ordered V3As0.5P0.5 (space group F4132)
functional: DFT (r2SCAN)
modulus of rigidity (G): 128 GPa
Young's modulus: 320 GPa

ZrN (space group P63/mmc), ISPIN = 1
functional: DFT (r2SCAN)
enthalpy of formation: -1.95 eV/atom
observed: ZrN (Fm-3m): formation enthalpy -1.89 eV/atom (298 K)